Calculated properties

* amorphous Si78Ta22 oxide: a learned potential density (d) 3.267 g/cm^3, atomic density (N) 64.121 atoms/nm³, mean cationic coordination number 4.243
* amorphous Ge23Se47Te30: r²SCAN (remark: a learned potential made the glass) static k value 13.109
* amorphous Ge-doped SnO2 (20 cation % Ge): r²SCAN+rVV10 (remark: a learned potential made the glass; this method failed its lab check; its conductivities tend to be low) diffuson thermal conductivity (Allen-Feldman) at room temperature 0.782 W/m·K, thermal diffusivity κ/(ρc) at room temperature 0.321 mm²/s
* W-Mo-Ta amorphous alloy (33 at.% Mo and 8 at.% Ta, balance W): r²SCAN (remark: a learned potential made the glass; some cells are partly ordered; this method failed its lab check) κ_total(600 K) 12.5 W/m·K
* amorphous aluminum hafnium zirconium yttrium oxide (Al0.72Hf0.12Zr0.09Y0.07O1.605): r²SCAN with HSE06's shift (remark: a learned potential made the glass) theoretical band gap energy by the Tauc method 5.727 eV, refractive index (633 nm) 1.812
* amorphous Zr53Cu35Ti12: r²SCAN (remark: a learned potential made the glass) mass per unit volume 6.865 g/cm^3, average CN 12.16, mean nearest-neighbour bond distance 2.961 angstrom, formation energy per atom 0.004 eV atom⁻¹
* a-Te-Sb-Si (21 at.% Sb and 15 at.% Si, balance Te): r²SCAN+rVV10 (remark: a learned potential made the glass; this method failed its lab check; its conductivities tend to be low) diffuson thermal conductivity (Allen-Feldman) at room temperature 0.126 W/m·K, thermal diffusivity κ/(ρc) at room temperature 0.114 mm²/s
* a-As-Se-In (40 at.% Se and 15 at.% In, balance As): r²SCAN+rVV10 (remark: a learned potential made the glass; this method failed its lab check; its conductivities tend to be low) κ_AF at 600 K 0.166 W/m·K